m-HfO2, point defect Re_Hf, charge +2, spin 1/2, about C1 symmetry, nucleus: O with 1 Re at 1.89 Å and 2 Hf at 2.20 to 2.26 Å, 1.89 Å from the atom with the most spin
functional: r2SCAN on HSE06 geometries
remark: in a test radical the isotropic part was over 25% off the all-electron value
isotropic ¹⁷O hyperfine constant A_iso: -6.61 MHz
¹⁷O dipolar hyperfine coupling T (A∥ = a_iso + 2T): -9.87 MHz

α-cristobalite SiO2(101) with 4.9 single silanols per nm², band of the O-H stretch of OH bonded to Si (the lower in wavenumber of 2 such; 2 modes per cell) at the reacting site after the step O-HfCl3* + Me2NNH2 → O-HfCl2(NHNMe2)* + HCl (earlier: HfCl4 binds at O-H and loses Cl as HCl), 1.6 nm² cell
functional: r2SCAN+rVV10
remark: not checked against measurements; the product may have lower forms
IIR per cell (E ⊥ surface): 23 km/mol